* ZnCd<sub>2</sub>Se<sub>2</sub>Te [I-4m2]: DFT (PBEsol) (remark: without LO-TO splitting) highest zone-center phonon 191 cm⁻¹
* HfBaAs<sub>2</sub>O<sub>8</sub> [C2/m]: DFT (PBEsol) (remark: without LO-TO splitting) highest zone-center phonon 939 cm⁻¹
* MoNiAl2 [P4mm]: DFT (PBEsol) (remark: without LO-TO splitting) highest zone-center phonon 318 cm⁻¹
* HfSn<sub>2</sub>O<sub>4</sub> [P4<sub>2</sub>/mbc], on the lattice of Sn2TiO4: DFT (PBEsol) (remark: without LO-TO splitting) highest zone-center phonon 685 cm⁻¹
* Al3GaN2As2 [Cmm2]: DFT (PBEsol) (remark: without LO-TO splitting) highest zone-center phonon 557 cm⁻¹
* MgAg2SiS4 [I-42m]: hybrid DFT (HSE06) (remark: without LO-TO splitting) highest zone-center phonon 515 cm⁻¹
* HgNiRhSc [F-43m]: DFT (PBEsol) (remark: without LO-TO splitting) highest zone-center phonon 216 cm⁻¹
* HgCu<sub>2</sub>SiSeTe<sub>3</sub> [Cm]: SevenNet-l3i5 (machine-learned potential) (remark: without LO-TO splitting) highest zone-center phonon 346 cm⁻¹
* VTiHfN<sub>3</sub> [P3m1], -1.6% biaxial strain in the (0001) plane: DFT (r2SCAN) (remark: without LO-TO splitting) highest zone-center phonon 590 cm⁻¹
* HgPb<sub>2</sub>O<sub>2</sub>I<sub>2</sub> [C2/m]: rVV10 (remark: without LO-TO splitting) highest zone-center phonon 467 cm⁻¹
* Zn<sub>2</sub>CdSe<sub>3</sub> [P3m1], at 1.5 GPa: hybrid DFT (HSE06) (remark: without LO-TO splitting) highest zone-center phonon 234 cm⁻¹
* GaY2BP4 [Pm]: PET-OMat-S (machine-learned potential) (remark: without LO-TO splitting) highest zone-center phonon 632 cm⁻¹